DFT results

RPBE//r2SCAN+rVV10 run on β-Si₃N₄(0001) terminated with 6.0 NH₂/nm² and 6.0 NH/nm², etch step (*N)2(*NH)SiF + CH2F2(g) → (*N)2SiF2 + *NH(CH2F) (CH2F2 breaking the Si-N back bond (to *NH)), simulation cell with a 1.50 nm² cross-section parallel to the surface (remark: not checked against measurements; other bonds change too) finished: energy of the product relative to the separated reactants = 2.91 eV, reaction energy ΔE = E(product) − E(separated reactants), most favorable site found = 2.97 eV
HSE06 on r2SCAN geometries run on InGaZnO₄ in the amorphous phase, Ga atom (bonded to 4 O; 3.63 Å from the defect) at an O vacancy (charge 0; the missing O was bonded to 1 Ga and 3 Zn; nearest metals Ga at 1.5 Å, Zn at 1.5 Å, Zn at 2.6 Å, Zn at 2.7 Å and Ga at 3.6 Å) (remark: such values missed their lab check; a learned potential made the glass) finished: ⁷¹Ga QCC (C_Q) = -24.6 MHz
PBEsol run on intermetallic Al₅W (space group P6₃22, #182), randomly located aluminum vacancy defects (V_Al), defect-to-lattice-site ratio 6.2:100, corresponding to 8% of the aluminum positions (remark: many defects may have changed form on relaxing) finished: typical spacing from one tungsten atom to the closest other tungsten atom = 4.76 Å, typical distance d(W–Al) to the closest Al atom = 2.67 Å, typical spacing from one aluminum atom to the closest other aluminum atom = 2.69 Å
r²SCAN run on amorphous In-Ga-Zn oxide (In:Ga:Zn = 1:1:2), O atom (bonded to 3 In and 1 Zn at 1.96 to 2.27 Å), defect-free, quenched sample 3 (remark: such values missed their lab check; a learned potential made the glass; the sign means little, as η is near 1) finished: ¹⁷O NMR quadrupolar coupling parameter C_Q = -1.46 MHz, quadrupolar asymmetry parameter η_Q = 0.98
PBEsol on r2SCAN+rVV10 geometries run on anatase-phase TiO₂ with 4 Sc substituted for Ti and 2 O atoms removed in a cell of 8 formula units, lowest-energy configuration found, relaxed to zero stress, space group C2/m, parent anatase axes with a ≤ b (remark: this method missed its lab check; the anatase cell is partly reconstructed) finished: ε_∞,aa = 4.51, ε^∞_bb = 4.66, high-frequency dielectric constant along c = 4.80
r²SCAN run on Σ75 (3 4̄ 0)/(2 1̄1 10) asymmetric GB (52.2°) of CsCl-type RuAl with Ru occupying Al sites, minimum-energy configuration among those tested, 3.0 antisite atoms/nm² (remark: not checked against measurements) finished: average ΔE_seg per antisite with respect to substitution in bulk RuAl (negative values favor segregation) = -0.44 eV
HSE06 on r2SCAN+rVV10 geometries run on wurtzite GaN alloyed with Y at 33.3% of the cation sites, (0001) film biaxially strained by +1%, one Ga₃₂Y₁₆N₄₈ SQS, P reversal in 48 f.u., lowest path found, path unconstrained finished: calculated E_g (at the transition state) = 2.67 eV
ωB97M-V//ωB97X-D3(BJ) run on the gas-phase ion-pair formation e⁻ + Ru(dmbd)(CO)2 → Ru(CO)2⁻ + dmbd⁺ + e⁻, dmbd: 2,3-dimethylbutadiene (remark: not checked against measurements) finished: 0 K thermochemical threshold energy = 9.95 eV
LC-ωPBE-D3(BJ)/SMD//B3LYP-D4 run on the aqueous cleavage of the Zr-O bond of ZrF3-OZr(OH)3 (a cluster model of ZrO2) by HF with H3O⁺, 3 further explicit waters, etchant at 1 mol/L, its parts already together, a path on which the metal first binds the new group (remark: this method missed its lab check; includes the metal's uptake of water; the metal may hold too few waters; forms with a further bridge, which can be much lower, were left out) finished: product-complex free energy at 25 °C, referenced to the free reactants = -163.5 kJ/mol
optB88-vdW//rev-vdW-DF2 run on reaction Co(tmeda)Cl* → CoCl* + tmeda* on Co/Si-terminated CoSi(100) precovered with 15.4 Si per nm², 1.56 nm² cell, tmeda: tetramethylethylenediamine (remark: this method puts whole depositions too far uphill; the surface itself rearranges; an adsorbed state may be short-lived; the layer rearranges into a higher form than its reference, and a lower one may exist; the layer is metastable) finished: energy change of the surface reaction, each species adsorbed on its own = -0.06 eV
PBE0-D3(BJ)//ωB97X-D3(BJ) run on gas-phase dissociative ionization e⁻ + AlMe(OtBu) → AlMe⁺ + OtBu + 2 e⁻ (remark: not checked against measurements) finished: 0 K thermochemical threshold energy = 11.06 eV
r2SCAN + spin-orbit coupling + Boltzmann transport with a constant relaxation time run on yttrium boride YB₆ (space group Pm3̄m, #221), relaxed using the r2SCAN functional (remark: the same calculation in r2SCAN missed its lab check on Hall coefficients for a constant mean free path) finished: initial slope dρ_H/dB of the ordinary Hall resistivity at 295 K (negative if electron-like) = -3.80 ×10⁻¹⁰ m³/C
r2SCAN+rVV10 run on indium-doped ZrO₂, monoclinic P21/c polymorph, 6.25% cation-site substitution, 1.56% of O sites vacant as compensation, film constrained in plane to the (111) net of the polar phase, biaxially strained by +2%, own lowest-energy orientation, alloy modeled by one Zr₃₀In₂O₆₃ SQS (remark: not checked against measurements) finished: shortest pseudocubic lattice parameter = 4.985 Å, intermediate edge length of the pseudocubic cell = 5.146 Å, longest pseudocubic lattice parameter = 5.337 Å
r²SCAN run on Ga₂O₃ in the amorphous phase, O atom (neighbours Ga at 1.87 Å (which has 4 O), Ga at 1.92 Å (5 O), Ga at 2.00 Å (6 O); 2.67 Å from the defect) at an O vacancy (charge +1; the missing O was bonded to 3 Ga; nearest metals Ga at 1.7 Å, Ga at 1.8 Å, Ga at 2.1 Å, Ga at 3.1 Å and Ga at 3.1 Å) (remark: a learned potential made the glass; this form is never the stable one in HSE06) finished: spin-up minus spin-down s-electron count in the atomic PAW sphere = 0.007 electrons, atomic p spin population (PAW sphere) = 0.046 electrons
PBEsol run on a single Ru adatom on Cu(100) with Ru in a quarter of its top layer (remark: the added element's arrangement is assumed) finished: d_min(adatom–Cu) at the saddle point of the lowest-energy hopping path = 2.28 Å, height h at the TS of the most favorable hop, above the top atom of the clean surface = 1.39 Å, Bader charge at the saddle point of the lowest-barrier hop = -0.03 e, absolute Hirshfeld spin moment of the adatom at the saddle point of the easiest hop = 1.32 μ_B
HSE06 on r2SCAN geometries run on amorphous 1:2:1 indium-gallium-zinc oxide, O atom (bonded to 2 Ga and 1 Zn; 3.61 Å from the defect) at interstitial H (charge +1; as a hydroxyl; nearest metals Ga at 2.4 Å, Ga at 2.4 Å, Ga at 2.7 Å, Ga at 2.8 Å and Ga at 3.2 Å) (remark: such values missed their lab check; a learned potential made the glass; includes a lasting rearrangement of the glass) finished: ¹⁷O NMR quadrupolar coupling parameter C_Q = 5.18 MHz
scalar-relativistic r2SCAN run on isolated neutral He–Sb atom pair, classical trajectories on the repulsive branch of the lowest potential curve found, at the stated c.m. energy (remark: not checked against measurements) finished: momentum-transfer cross section at 100 eV = 1.82 Å², momentum-transfer cross section at 300 eV = 0.900 Å², momentum-transfer cross section at 1000 eV = 0.363 Å², momentum-transfer cross section at 3000 eV = 0.135 Å²
PBEsol run on hafnium zirconium oxide HfZrO₄ (space group Pc, #7), diffusion of interstitial Br, an ordered alloy, path: the lowest for long-range travel along one line, charge +1 (remark: a rival form or path lies close; not checked against measurements) finished: activation volume for migration (positive when the barrier increases with pressure) = -1.2 Å³, dE_m/dε for in-plane biaxial strain, (001) plane (ε > 0 in tension) = 122 meV/%, strain coefficient of the migration energy under uniaxial tension along [100] = 38 meV/%
r²SCAN run on anatase (TiO₂), complex formed by Al substituting for Ti and a H interstitial defect (Al(Ti)–Hᵢ), charge 0, atom: O with 2 Ti at 1.90 to 1.91 Å and 1 Al at 1.91 Å, 1.9 Å from the defect finished: net Bader charge on O in the ground state = -1.26 e, defect-induced change in the Bader charge on oxygen = -0.10 e
r²SCAN run on interstitial H near the orthorhombic Hf₀.₅Zr₀.₅O₂(100)/amorphous SiO₂ interface, site in a-SiO₂ at 2.7 Å from interface no. 2, bound to 1 O in the +1 state and to 1 Si plus 1 Zr in the -1 state (remark: one site in one model; one charge is only metastable; the same calculation in HSE06 missed its lab check) finished: trap energy above the o-Hf₀.₅Zr₀.₅O₂ valence band maximum, +1/0 transition = 5.68 eV
r2SCAN-D4/SMD//B3LYP-D4 with no outer waters run on aqueous complexation equilibrium Cu(C₃H₄N₂)(H₂O)₂⁺ + C₃H₄N₂ = Cu(C₃H₄N₂)₂⁺ + 2 H₂O, ligand, in any protonation state: imidazole (remark: the same calculation in ωB97M-V/SMD missed its lab check; the method's mean absolute error on like measurements is 8.8 log units) finished: lg K for complex formation at 25 °C = 7.8
rev-vdW-DF2//r2SCAN+rVV10 run on MnCl2(10-14), reaction Mn* + 2 Cl* + CH4(g) → Mn vacancy + MnCl(CH3)(g) + HCl(g) at a top Mn atom (originally bonded to 5 Cl), 1.58 nm² cell (remark: r2SCAN+rVV10 missed its lab check on which materials etch) finished: ΔE_overall per atom removed = 4.33 eV
ωB97X-D3(BJ) run on the reactant complex of the gas-phase addition MoO2Cl2 + H2O → MoO(OH)2Cl2, singlet finished: hydrogen–oxygen distance for the bond that the reaction cleaves = 0.97 Å, Mayer bond order of the reaction's scissile H–O bond = 0.96, Mo–O distance (bond formed in the reaction) = 2.43 Å, Mayer bond index of the Mo-O bond that the reaction creates = 0.23, H–O distance (bond formed in the reaction) = 3.51 Å, Mayer bond index of the H-O bond that the reaction creates = 0.00
RPBE on rescaled rev-vdW-DF2 geometries run on Co/Si-terminated CoSi₂(110) with one outermost Co atom replaced by Br, optimized geometry has Br off its nominal site (remark: the same calculation in rev-vdW-DF2 missed its lab check on pure metals) finished: energy to replace cobalt with bromine, using ferromagnetic solid cobalt and gas-phase HBr minus ½ H₂ as reservoirs = 0.53 eV, E_seg (vs. equivalent site 3.8 Å deep, negative when this site is preferred) = -4.04 eV
r2SCAN+rVV10 run on Si(100)-(2×1):Cl with one Cl per dimer atom, etch step (*Si)2(*SiCl)SnCl + HCl(g) → (*Si)2SnCl2 + *SiHCl (HCl breaking the Sn-Si dimer bond; Sn in place of the reacting Si atom), computational cell spanning 1.18 nm² in the surface plane (remark: not checked against measurements) finished: ΔE_ads prior to reaction (< 0 when bound) = -0.20 eV, energy change on forming the product from the separated reactants = 0.10 eV
PBEsol on r2SCAN+rVV10 geometries run on freestanding (110)-oriented tetragonal ZrO₂ (P42/nmc) thin film with a thickness of 6 cation layers, top and bottom surfaces each with 1 NH₃ added per 26 Å², Miller indices of the 3.6 × 3.6 × 5.2 Å cell (remark: not checked against measurements; it may have no barrier to the lower form; only metastable) finished: surface formation energy (mean of both faces, relative to the crystal and free NH3 at 0 K) = 1.15 J m-2, energy with respect to the bulk monoclinic (P21/c) phase and isolated NH₃ at 0 K = 396.2 meV per cation, total-energy change on adsorption per NH₃ added to the pristine slab (negative if stabilizing) = -1.107 eV
LAK on r2SCAN geometries run on amorphous 4:2:3 indium-gallium-zinc oxide, O atom (bonded to 2 In and 1 Zn; 2.97 Å from the defect) at an O vacancy (charge 0; the missing O was bonded to 1 In, 1 Ga and 1 Zn; nearest metals Ga at 1.5 Å, Zn at 1.6 Å, In at 2.1 Å, In at 3.2 Å and In at 3.4 Å) (remark: such values missed their lab check; a learned potential made the glass) finished: ¹⁷O NMR quadrupolar coupling parameter C_Q = 3.11 MHz
r²SCAN run on yttrium-doped zinc blende Ga₀.₇₅Sc₀.₂₅N, 16.7 at.% on the cation sublattice, fully relaxed Ga₂₈Sc₁₂Y₈N₄₈ supercell, one special quasi-random structure (remark: not checked against measurements) finished: a-axis lattice parameter = 4.717 Å
r²SCAN run on monoclinic HfO₂ (space group P2₁/c, #14), Br substituting for O (Br(O)), O site, CN = 3 (Hf), d_avg = 2.08 Å, M = 1 μB (q = +4), 0 μB (q = +3) (remark: it has rearranged away from the named sites; one charge is never the lowest (negative U); one charge would lose its carrier to a band; such energies were too low in their lab check) finished: E_em for electron capture at q = +4 (vertical, if radiative) = 4.18 eV
PBE0-D3(BJ) run on gaseous Ti(OMe)4(NCMe), NCMe: acetonitrile finished: shortest center-to-ligand Ti-O distance = 1.766 Å, longest titanium-oxygen distance from centre to ligand = 1.813 Å, coordination bond length Ti-N, central atom to ligand = 4.017 Å, intrinsic atomic orbital charge on the central Ti = 1.50 e, Bader charge of the central Ti atom = 2.32 e
r2SCAN on r2SCAN+rVV10 geometries run on organosilicate glass (SiCOH) with one methyl group to each Si (modelled as Si22C22O33H66), reaction Si-O + H2 → Si-H + H-O of one molecule with one Si-O bond, at one 1.63 Å bond picked as typical, with the attacked Si bonded to 3 O and 1 C, and the leaving O to 2 Si at an angle of 148° to the bond (remark: not checked against measurements; the glass is a bond-switching model) finished: E(pre-reaction complex) − E(empty glass) − E(free molecule) = 0.09 eV
rev-vdW-DF2 run on solid Zn(tmeda)(C8H4F3O2S)2 (C8H4F3O2S has SMILES O=C(C=C([O-])C(F)(F)F)c1cccs1), molecular crystal, space group P21/c, 4 formula units per primitive cell (remark: this method missed its lab check on differences between like compounds; melting and decomposition are ignored; this method overstates metal-organics' vapor pressures, on average over tenfold; a very soft mode may overstate the entropy and pressure; this functional's sublimation energies depend on the pseudopotentials) finished: log10 VP (Pa, 25 °C) = -7.2, log10 VP (Pa, 150 °C) = 0.6, log10 VP (Pa, 200 °C) = 2.5, log10 VP (Pa, 250 °C) = 4.1, temperature at which the vapour pressure of the solid reaches 1 Torr = 462 K